Calculations on TlPtAsO6 (#149) with RPA@r2SCAN yield a formation energy per atom of -0.98 eV atom⁻¹.
Experimentally, Mo3Ge (Pm-3n) has a formation enthalpy of -21 kJ/mol. With GGA-PBEsol, we obtain for A15 Mo3Ge a formation energy per atom of -0.21 eV atom⁻¹.
Calculations on W2Co3Ag3 (#38) with r2SCAN meta-GGA yield a formation energy per atom of 0.71 eV atom⁻¹.
Calculations on Cs2NaIrCl6 (#225) with GGA-PBEsol yield a formation energy per atom of -1.46 eV atom⁻¹.